Simulation summary

In-substituted SiGe (F-43m, 3.12% In occupancy on the Si site, 7.3×10²⁰ cm⁻³) (ordered alloy, periodic array of neutral dopants, at the undoped r2SCAN lattice, no spin-orbit coupling) was studied in TASK on r2SCAN geometries (remark: the same calculation in HSE06 missed its lab check), where its optical effective mass of the holes equals 0.303 m_e and its unscreened plasma energy equals 1.83 eV.
Within RPBE ΔSCF on r2SCAN+rVV10 geometries, a C atom (in C2H5; bonded to 2 H and C, and to 3 Mo of the surface) of reacted AlEt3 (split into C4H10Al (on Mo) and C2H5 (on Mo)) on bare Mo(110) (coverage 0.89 per nm²) (remark: its lab check passed, but had no case like this; other products may be lower) is found to have a core-level C 1s binding energy (from the Fermi level, calibrated to one measured line) of 284.77 eV.
Within r2SCAN-D4/SMD//B3LYP-D4, the aqueous cleavage of the Si-N bond of SiF2-NH in the ring SiF2NH(SiH2NH)2 (a cluster model of silicon nitride) by water (3 further explicit waters, in pure water, associative path) (remark: this method missed its lab check) is found to have a Gibbs energy of the third intermediate relative to the separated reactants (adduct, 25 °C) of -0.6 kJ/mol, a Gibbs energy of the fourth transition state relative to the separated reactants (Si-N breaks, 25 °C) of 3.5 kJ/mol and a Gibbs energy of the product complex relative to the separated reactants (25 °C) of -46.4 kJ/mol.
Within RPBE//rev-vdW-DF2, CH3NH adsorbed on Al-terminated Al3Ta(110) (remark: the same calculation in rev-vdW-DF2 missed its lab check) is found to have a formation energy (against CH4(g), NH3(g) and H2(g)) of 0.34 eV.
Within LAK on r2SCAN geometries, an In atom (bonded to 4 O at 2.03 to 2.10 Å) in amorphous oxide with a metal composition of In:Ga:Zn = 5:1:6 (defect-free, quenched sample 4) (remark: such values missed their lab check, which had only other elements; a learned potential made the glass) is found to have a quadrupole coupling C_Q of ¹¹⁵In of 194 MHz.
CH₃Cl adsorbed on the N/Ti termination of TiN(100) was studied in rev-vdW-DF2, where its shortest bond from adsorbate Cl to surface Ti equals 2.75 Å, its longest C-H bond length within the adsorbate equals 1.10 Å and its C-Cl bond length within the adsorbate equals 1.80 Å.
gaseous InF3(PMe3) (name: trifluoro(trimethylphosphine)indium) was studied in ωB97M-V without VV10//ωB97X-D3(BJ) (remark: not checked against measurements), where its mean static electronic polarizability equals 14.1 Å³.
the aqueous cleavage of the Si-N bond of Si(OH)3-NHSiH3 (a cluster model of silicon nitride) by HO2⁻ (keeping its O-O bond) (3 further explicit waters, etchant at 1 mol/L, associative path) was studied in DLPNO-CCSD(T)/CBS//B3LYP-D4 plus ωB97M-V/SMD solvation (remark: this method missed its lab check), where its Gibbs energy of the third intermediate relative to the separated reactants (adduct, 25 °C) equals 23.1 kJ/mol and its Gibbs energy of the product complex relative to the separated reactants (25 °C) equals -23.5 kJ/mol.
Within r2SCAN+rVV10//rev-vdW-DF2, CCCCO* → CCC* + CO* on Ru(10-11) (remark: the same calculation in rev-vdW-DF2 missed its lab check) is found to have an activation barrier from the adsorbed reactant of 0.38 eV.
Pentakis(dimethylamido)tantalum adsorbed on a-Si₃N₄ surface bearing 4.3 NH₂ groups and 4.3 NH groups per nm² (1.16 nm² cell) was studied in HSE06-D3(BJ)//r2SCAN+rVV10 (remark: not checked against measurements; one patch of a glass that a learned potential made; the slab has a lower form), where its molecular adsorption energy (negative if bound) equals -1.15 eV.
Within r2SCAN+rVV10, gadolinium-doped wurtzite AlN (8.33% of cation sites) ((0001) film at -1% biaxial strain, one quasi-random Al44Gd4N48 cell) (remark: not checked against measurements) is found to have a lattice constant a of 3.137 Å and a lattice constant c of 5.069 Å.
Within r2SCAN+rVV10, pseudomorphic Nb on W(100) is found to have a biaxial misfit strain (positive if stretched) (against its own bcc (100)) of -4.0 %.
Within DFT-PBEsol, monoclinic (P21/c) Hf0.5Zr0.5O2 with Ga on 3.12% of the cation sites and Ta on 3.12% of the cation sites (stress-free, one quasi-random Hf15Zr15GaTaO64 cell) (remark: not checked against measurements) is found to have an energy relative to the polar Pca21 phase of -55.7 meV per formula unit.
Hafnium substituting for gallium in GaAs (net spin 0 μB at charge +1 and 1 μB at charge 0) was studied in DD-r2SCAN (remark: such values missed their lab check), where its vertical photoionization energy (electron release from charge 0) equals 0.14 eV and its vertical emission energy if radiative (hole capture at charge 0) equals 1.20 eV.
Within r2SCAN+rVV10, tBuCOOH adsorbed on bare RuO2(110) (coverage 0.85 per nm², intact) (remark: the slab's magnetism is unchecked; the slab's magnetism is probably much exaggerated; at best metastable, as a reacted form is lower in r2SCAN+rVV10) is found to have a deformation energy of the surface of 0.08 eV, a deformation energy of the adsorbate of 0.11 eV, an interaction energy of the deformed adsorbate and surface of -1.20 eV and a nonlocal dispersion term of the adsorption energy of -0.50 eV.
the reaction cyclo[CH2CH2CH2CH2CH2]* → cyclo[CH2CH2CH2CH2CH]* + H* on Mo/N-terminated β-Mo2N(001) was studied in r2SCAN+rVV10//rev-vdW-DF2 (remark: the same calculation in rev-vdW-DF2 missed its lab check), where its activation barrier from the adsorbed reactant equals 0.74 eV and its energy of the transition state relative to the gas-phase reactant equals -0.01 eV.
SiC adsorbed on the Al/Ir termination of IrAl(110) was studied in r2SCAN+rVV10//rev-vdW-DF2 (remark: the same calculation in rev-vdW-DF2 missed its lab check), where its formation energy (against CH4(g), SiH4(g) and H2(g)) equals 2.01 eV.
Within harmonic transition-state theory on RPBE//rev-vdW-DF2, SiCl₃OC(CH₃)(CHC(CH₃)(O))(a) fragmentation to acac(a) + SiCl₃(a) on (110)-oriented CsCl-type RuSi with Ru and Si in the terminating layer (acac: acetylacetonate) (remark: DFT didn't follow the whole path) is found to have a log10 of the backward rate constant in s⁻¹ (300 °C, per site at unit coverages) of -4.8 and a log10 of the reaction probability per collision from the gas (300 °C) of -24.4.
Within rev-vdW-DF2 on r2SCAN+rVV10 geometries, the reaction Mg-O + HF → Mg-F + H-O of one molecule with one Mg-O bond in amorphous MgSiO3 (at one 1.86 Å bond picked for a low transition state, with the attacked Mg bonded to 5 O, and the leaving O to 1 Si and 1 Mg at an angle of 148° to the bond) (remark: the same calculation in r2SCAN+rVV10 missed its lab check on reaction energies; a learned potential made the glass; the search is unsure in glasses with a metal; the molecule falls apart with no barrier; the attacked bond doesn't fully break) is found to have a reaction energy (from the free gas and the empty glass, negative if favourable) of -0.72 eV.
one Cl atom replacing one O atom in amorphous Ga-Zn oxide (Ga:Zn atomic ratio 1:5) (charge +1, as a chloride ion, with Cl bonded to Ga at 2.24 Å, Ga at 2.53 Å, Zn at 2.63 Å) was studied in DFT-r2SCAN (remark: a learned potential made the glass), where its highest harmonic wavenumber of the defect's atoms, with the host held equals 314 cm-1 and its Bader charge of that Cl equals -0.64 e.
An O atom (bonded to 4 In; 3.17 Å from the defect) (the higher in coupling of 2 such) at an O vacancy (charge +2; the missing O was bonded to 3 In; nearest metals In at 2.2 Å, In at 2.4 Å, In at 2.6 Å, In at 3.2 Å and In at 3.6 Å) in In₂O₃ with an amorphous structure was studied in LAK on r2SCAN geometries (remark: such values missed their lab check; a learned potential made the glass), where its quadrupole coupling C_Q of ¹⁷O equals -1.61 MHz.
a shorted capacitor of tetragonal (P4mm) BaTiO3 (001) between Ru-ended RuAl(001) electrodes (16 cation planes thick, ending in TiO2 below and BaO above, CsCl-type RuAl strained to fit the film, abrupt single-domain model) was studied in PBEsol on r2SCAN+rVV10 geometries (remark: not checked against measurements; the electrode is strained by up to 5.9%), where its energy difference between the polarities (polarized up minus down) equals 0.20 J/m².
a neutral In atom interacting with a neutral Pb atom in vacuum (lowest electronic state found, head-on collision, by centre-of-mass energy) was studied in scalar-relativistic LDA (remark: not checked against measurements; lacks spin-orbit coupling, which matters here), where its distance of closest approach (at 1 eV) equals 2.091 Å, its distance of closest approach (at 3 eV) equals 1.979 Å, its distance of closest approach (at 10 eV) equals 1.782 Å, its distance of closest approach (at 30 eV) equals 1.551 Å and its distance of closest approach (at 100 eV) equals 1.280 Å.
an isolated pair of neutral Br and Ru atoms (lowest electronic state found, spin-unrestricted) was studied in scalar-relativistic MP2 (remark: unlike r2SCAN's), where its net number of unpaired spins (1.5 Å apart) equals 1.